Simulation summary

According to DFT-HSE06, a C interstitial defect (C_{i}) in α-quartz silicon(IV) oxide (space group P3221) (spin magnetic moments of 0 and 1 μB in charge states +2 and +1, respectively) (remark: the same atoms are lower as another defect; one charge is never the lowest (negative U); such values missed their lab check) has a reorganization energy in charge state +2, from the optimized geometry of charge state +1 of 3.92 eV and a reorganization energy in charge state +1, from the optimized geometry of charge state +2 of 2.43 eV. According to HISS, a Se dopant on a N site (Se_{N}) in β-trisilicon tetranitride (space group P63/m) (3-fold Si-coordinated N site, mean distance 1.73 Å, total magnetic moment 0 μB for q = +1 and 1 μB for q = 0, metastable configuration for q = +1) (remark: one charge is never the lowest (negative U); such values missed their lab check) has a reorganization energy in charge state +1, from the optimized geometry of charge state 0 of 2.69 eV.